DFT results

In4SbSe3 [I4/mmm, tetragonal]
functional: r²SCAN
density of states within about 0.2 eV of the Fermi energy: 0.360 states/eV per atom

NiTi [P-3, trigonal], sheared by +1.12% between the [0001] and [1-100] axes
functional: r²SCAN
density of states within about 0.4 eV of the Fermi energy: 1.079 states/eV per atom
elastic strain energy: 0.233 meV per atom
τ_shear: 0.507 GPa

Cu3Pd3In2SnSb [Pm], +1.5% biaxial strain in the (001) plane, other dimensions held
functional: r²SCAN
mean nearest-neighbor separation: 2.634 angstrom
shortest bond length from Sb to its first coordination sphere: 2.487 angstrom
distance from Sb to its farthest first-shell neighbor: 2.990 angstrom

Zr3TiS [Pm-3m]
functional: MACE-MPA-0 (machine-learned potential)
VRH shear modulus G: 37.61 GPa
Young's modulus (Voigt–Reuss–Hill average): 101.0 GPa
elastic tensor component C11: 229.8 GPa
elastic tensor component C12: 45.45 GPa
elastic tensor component C44: 18.53 GPa
ν_VRH: 0.343

In2Ga2NAs3 [P3m1, trigonal]
functional: HSE
remark: doubtful: it includes the strain energy of another functional's geometry
formation energy: -0.04 eV per atom

Rh2CoPb [I4/mmm, tetragonal], sheared by +3% between the [001] and [100] axes
functional: PET-OMat-S (machine-learned potential)
elastic strain energy: 2.838 meV per atom
τ_shear: 1.923 GPa

Ti4AgAl5 [P4/mmm, tetragonal], +1.6% [001] uniaxial strain
functional: r²SCAN
density of states within about 0.2 eV of the Fermi energy: 0.653 states/eV per atom
elastic strain energy: 1.398 meV per atom
uniaxial stress σ (positive in tension): 1.778 GPa

In3Al3Se2Te4 [Cm, monoclinic]
functional: HSE06+D3
volume: 32.4 Å^3/atom

RbBaAs [P-62m, hexagonal]
functional: DFT-LDA
remark: doubtful: it includes the strain energy of another functional's geometry
formation energy: -0.69 eV per atom

Ir4Au5 [I4/mmm]
functional: GGA-PBEsol
calculated E_gap: 0.00 eV

FePd6Au [P4/mmm], on the lattice of FePd6Ni
functional: GGA-PBEsol
mean nearest-neighbor separation: 2.651 angstrom
mean distance between the gold site and the 12 closest atoms: 2.734 angstrom

ZrMn2P2 [I4/mmm]
functional: GGA-PBEsol
length of lattice vector a: 3.789 angstrom
c-axis lattice parameter: 8.982 angstrom
density: 6.775 g/cc
mean nearest-neighbor separation: 2.330 angstrom

FeCo2Ga [Fm-3m], at 4.5 GPa
functional: PBEsol+DMFT
long-time d-shell moment in the paramagnet (maximum over sites): 2.571 μB
maximum instantaneous local moment of a d shell: 2.778 μB

Li7Ga [P-1]
functional: r²SCAN
K_0: 19 GPa

LaSiO [R-3m, rhombohedral]
functional: RPA@r2SCAN
remark: doubtful: it includes the strain energy of another functional's geometry
formation energy: -2.19 eV per atom

BaLa2Cu [R-3m, rhombohedral]
functional: vdW-DF-cx
density of states within about 0.2 eV of the Fermi energy: 1.422 states/eV per atom
Fermi-surface average of v_F: 2.210 10⁵ m/s